Simulation summary

Within r2SCAN meta-GGA, rock-salt tantalum(III) nitride is found to have a formation energy from the elements of -0.96 eV atom⁻¹. In experiments on TaN (hexagonal), the formation enthalpy is -251 kJ/mol (298 K). Within HSE06 hybrid DFT, In$_{4}$GeS$_{4}$ (Pa$\bar{3}$) is found to have a magnetic moment per atom of 0.00 μB per atom. Within r²SCAN+rVV10, a (21$\bar{3}$0) slab of C40 tantalum disilicide is found to have a surface energy γ of 2.63 J/m². Within r²SCANh, Dy(OH)$_{2}$Br (P2$_{1}$/m) is found to have a static ε$_{r}$ of 9.7. Within HSE06 hybrid DFT, Ti3Ge7O20 (Cmmm) is found to have a calculated energy gap of 3.42 eV. Within r2SCAN meta-GGA, HfCuSi (Pnma) is found to have a V/N of 15.0 Å3/atom. Within r2SCAN meta-GGA, α-Zr2O(PO4)2 (C2/m) is found to have a bulk modulus B of 87 GPa. Within perturbation theory (r²SCAN), ordered MgSiAs$_{0.5}$P$_{1.5}$ (C2) is found to have an electronic dielectric constant supplied to AMSET of 8.0. The (101) surface of Mg(OH)F (Pnma) was studied in r²SCAN+rVV10, where its surface energy γ equals 0.72 J/m². Within DFT (PBEsol), Li$_{2}$PdH$_{2}$ (I4/mmm) is found to have a resistivity ρ at 300 K of 10.5 μΩ-cm. V$_{2}$AlB$_{6}$ (P6/mmm) was studied in r2SCAN meta-GGA, where its bulk modulus B equals 237 GPa. GeSe2 (Ibam) was studied in HSE06+D3, where its highest Γ-point phonon frequency without LO–TO splitting (HSE06) equals 343 1/cm, its HSE06-calculated ratio of the strongest infrared line's strength to the summed strength of all lines equals 78 %, its IR intensity of the strongest mode (HSE06) equals 379 km/mol per formula unit, its total IR intensity per unit volume (HSE06) equals 5.88 km/mol per Å³ and its HSE06 frequency of the most intense IR mode equals 257 1/cm. Within r²SCAN+rVV10, ScNbNi$_{2}$Sn$_{2}$ (R3m) is found to have a bulk modulus B of 133 GPa. wurtsalt ZnZrN$_{2}$ was studied in Boltzmann equation in r²SCAN, where its wave-like tunneling fraction of the lattice thermal conductivity at 300 K from the Boltzmann transport equation with r2SCAN equals 2.97 %, its lattice thermal conductivity anisotropy κ$_{max}$/κ$_{min}$ at 300 K (r2SCAN) equals 1.11, its minimum over directions of the r2SCAN lattice thermal conductivity (LTC) at 300 K equals 7.46 W/(m·K), its mode-averaged phonon linewidth normalized by frequency at 300 K with the r2SCAN meta-GGA equals 3.4 % and its κ$_{l}$,avg (300 K, phonon BTE, r2SCAN) equals 8.02 W/(m·K). Within r2SCAN meta-GGA, Cu$_{13}$Al$_{3}$ (Amm2) is found to have a rigidity modulus of 48 GPa and a Young's modulus E of 130 GPa. Ti$_{4}$CO (I$\bar{4}$m2) was studied in r2SCAN meta-GGA, where its crystallographic density D$_{x}$ equals 4.72 g cm⁻³, its formation energy ΔE$_{cp}$ relative to the most competing phases equals 37 meV atom⁻¹, its cohesion energy equals 6.22 eV atom⁻¹ and its D(E$_{F}$) equals 0.46 per eV per atom. A (111) slab of Au$_{3}$TiTe$_{4}$ (P$\bar{4}$3m) was studied in r²SCAN+rVV10, where its surface energy γ equals 0.49 J/m². Within Boltzmann equation in r²SCAN+U, Ni$_{4}$TiGeO$_{8}$ (Immm) (temperature: 300) is found to have an average frequency-normalised phonon broadening at 300 K at the r2SCAN+U level of 2.9 % and a wave-like tunneling fraction of the lattice thermal conductivity at 300 K from the Boltzmann transport equation with r2SCAN+U of 5.96 %. Within r2SCAN meta-GGA, TiMnGa$_{2}$ (P4/mmm) is found to have a V/N of 14.8 Å3/atom. GdPt2O4 (I41/a) was studied in r²SCAN, with independent particles, where its imaginary part of the film's refractive index at 248 nm equals 0.83 and its Re(ñ) of the film at 248 nm equals 2.13. Zn$_{3}$In$_{2}$Te$_{6}$ (Cm) (temperature: 300) was studied in Boltzmann equation in the hybrid HSE06, where its average lattice thermal conductivity at 300 K (HSE06) equals 3.48 W/(m·K), its κ$_{L}$ along the lowest-κ direction at 300 K (HSE06, BTE) equals 3.12 W/(m·K), its κ$_{L}$,max/κ$_{L}$,min at 300 K (HSE06, BTE) equals 1.18, its average fractional linewidth Γ/ω at T = 300 K from the HSE06 phonon BTE equals 1.27 % and its relative coherence contribution to the lattice thermal conductivity at 300 K (BTE, HSE06) equals 1.94 %. Within HSE06 hybrid DFT, GaGeO3 (Cc) is found to have a calculated energy gap of 2.97 eV. zirconium(IV) telluride (P$\bar{3}$m1) was studied in r²SCAN, from the Fermi surface, where its direction-averaged plasma frequency equals 2.33 eV. Within Boltzmann transport at a constant relaxation time (r²SCAN's bands fitted to HSE06's, with spin-orbit coupling), Cs2TiI6 (Fm-3m) is found to have a conductivity mass for p-type doping of 10²¹ cm⁻³ at 600 K of 1.27 m0, a thermoelectric power for 10²¹ holes/cm³ at 600 K assuming a constant relaxation time of 149 uV/K, an n-type PF_best/PF_worst at 600 K and the optimal doping for the best axis of 1.0, a p-type PF_best/PF_worst at 600 K and the optimal doping for the best axis of 1.0, a complexity factor N$_{v}$*K* for n-type doping of 10²¹ carriers/cm³ at 600 K of 1.1 and a N$_{v}$*K* (p = 10²¹ cm⁻³, T = 600 K) of 3.7.